{"formula": "(210)-oriented orthorhombic Sr2Pb surface", "sg": "Pnma", "xc": "r2SCAN meta-GGA", "surface energy [J m-2]": 0.60}
{"formula": "(100)-oriented cubic Cs2PaUO6 surface", "sg": "Fm-3m", "case": "another termination", "xc": "r2SCAN meta-GGA", "remark": "may be polar", "surface energy [J m-2]": 0.69}